HSE06 predicts that NaBeN (space group P63/mmc) has a calculated least direct gap of 2.28 eV. HSE06+D3 gives CONBr (space group #36) a calculated least direct gap of 4.29 eV and a density of 2.62 g/cm³. HSE06 gives α-Hg₃S₂Cl₂ a calculated least direct gap of 3.14 eV. When it is measured, the optical gap is 3.2 eV. GGA-PBE gives DyBi₂O₄I (space group #123) (remark: 4f levels left out) a calculated least direct gap of 1.79 eV.